CdSn<sub>3</sub>O<sub>4</sub> (P4mm); PBEsol; CBM effective mass 0.89 m_e
Cs4Au6S5 (P31m), +4.5% biaxial strain in the (0001) plane; r2SCAN; CBM effective mass 0.89 m_e
Li<sub>8</sub>SnO<sub>6</sub> (R-3); PBEsol; CBM effective mass 0.57 m_e
Ca<sub>2</sub>NF (P-3m1); LAK; CBM effective mass 0.37 m_e
PbGeSSe (Pmc2<sub>1</sub>), -1% (010) biaxial strain; PBEsol (remark: doubtful); CBM effective mass 0.21 m_e
rutile SnO<sub>2</sub>, at 4 gigapascals; GLLB-SC; CBM effective mass 0.26 m_e; vs observed: SnO2 (P42/mnm) at ambient pressure: electron mass 0.3 m_e (density-of-states)
KBiTi<sub>2</sub>O<sub>6</sub> (Amm2); PBEsol (remark: doubtful); CBM effective mass 2.63 m_e
Au<sub>2</sub>BiAsO<sub>8</sub> (C2), under uniaxial strain of +2% in the [100] direction; PW91; CBM effective mass 1.46 m_e
InSc<sub>2</sub>N<sub>3</sub> (P3m1); PBEsol; CBM effective mass 0.27 m_e
ScInGa<sub>2</sub>O<sub>6</sub> (R3), under biaxial strain of +2.4% in the (0001) plane, other dimensions fixed; PBEsol; CBM effective mass 0.27 m_e
SiO<sub>2</sub> (C2/c), -1.6% (010) biaxial strain; PBEsol; CBM effective mass 0.53 m_e; vs observed: SiO2 (amorphous): electron mass 0.5 m_e (film, tunnelling effective mass, thermally grown thin oxide, Fowler-Nordheim tunnelling)
ordered In<sub>0.5</sub>Ga<sub>0.25</sub>Al<sub>0.25</sub>N (Cm), uniaxial strain ∥ [100]: +2.25%, transverse dimensions constant; BLYP; CBM effective mass 0.11 m_e